Calculated properties

Q: What does r²SCAN with HSE06 band edges give for H at an interstitial site in BT4 (BaTi4O9) in Pmmn (optimal growth conditions for forming the defect)?
A: The defect formation enthalpy with the Fermi energy at midgap is -0.08 eV.

Task: estimate the DFT-r2SCAN result for the (010) surface of SrAu2Al3 in C2/m (ending in SrAu2Al3 over SrAu2Al3).
Answer: mean in-plane tensile surface stress 1.4 N/m

Q: What does r²SCAN with HSE06 band edges give for Co on Ga's site in GaAl3O6 in R-3 (in the growth that favours it most)?
A: The defect formation enthalpy with the Fermi energy at midgap is 0.19 eV.

Q: What does r²SCAN+U give for a random alloy of V0.875Ti0.125O2 in Pmma (remark: The cell didn't keep the structure that is given, since the atoms of one kind of site moved 0.17 Å together, so its values are those of a distorted form)?
A: The average V–O bond length is 1.94 angstrom and the average Ti–O bond length is 1.96 angstrom.

Task: estimate the DFT-HSE06 result for interstitial Ca in Ca2Ta2O7 in C2/m (remark: further charges may be stable).
Answer: (+2/+1) thermodynamic transition level above the valence band edge 4.89 eV, (+2/+1) thermodynamic transition level below the conduction band edge 1.36 eV, (+1/0) thermodynamic transition level above the valence band edge 5.09 eV and (+1/0) thermodynamic transition level below the conduction band edge 1.16 eV

Q: What does r²SCAN with HSE06 band edges give for a N atom occupying an O lattice site in Pd2La2O5 in P4_2/m (Wyckoff position 8k (0.2, 0.59, 0.24), at the defect's most favourable chemical potential limit)?
A: The defect formation enthalpy with the Fermi energy at midgap is 3.02 eV.

Q: What does DFT-HSE06 give for the (11-20) surface of MnIn2SnO6 in R3 (ending in O over 2 O, from the bulk band edges)?
A: The E_vac − E_CBM is 4.90 eV.

Task: estimate the DFT-HSE06 result for an Au3LaF12(10-11) slab in R-3c (F-terminated, with F and F beneath, from the bulk band edges).
Answer: E_vac − E_CBM 5.93 eV